crystal & symmetry & theory & formation energy per atom [eV/atom] \\
\hline
Br1 C2 Cs1 N2 & R$\bar{3}$m, #166 & WC & 0.07 \\
Ta1 W5 & Cmmm, #65 & vdW-DF3-opt2 & -0.07 \\
Co2 Fe6 Ni1 Si3 & Imm2, #44 & SevenNet-0 (machine-learned potential) & -0.38 \\
K1 O2 Rb1 Zn1 & I4mm, #107 & SevenNet-l3i5 (machine-learned potential) & -1.28 \\